Computed values

With rev-vdW-DF2, we obtain for C2H3AuClN [P21/m] a V/N of 14.0 A^3/atom. Calculations on AuNaRb2H6 [I4/mmm] with DFT (r2SCAN) yield a V/N of 17.4 A^3/atom. Calculations on Ag3Ti2 [P4/nmm] with revTPSS (remark: doubtful: it includes the strain energy of another functional's geometry) yield an E_f of 0.00 eV atom⁻¹. With r2SCAN+D3(BJ), we obtain for W3S2Se2Te2 [P3m1] (8% unlike-species pairs, P3m1 ordering) a configurational energy relative to the ordered P3m1 structure containing 0% unlike pairs of -10.87 meV/atom. With DFT (PBEsol), we obtain for In4Fe3 [C2/m] (at p = 16 GPa) a V/N of 15.7 A^3/atom. Calculations on Zr3Hf5N8 [P2/m] with DFT (r2SCAN) yield a V/N of 11.7 A^3/atom. Calculations on C18H16Cl2N4Pd [P-1] with rVV10 (remark: doubtful) yield a CBM effective mass of 8.05 m_e. Calculations on Ta2VFe3 [P63/mmc] with MACE-MPA-0 (machine-learned potential) (remark: without LO-TO splitting) yield a highest-frequency Γ mode without LO–TO splitting of 279 cm⁻¹.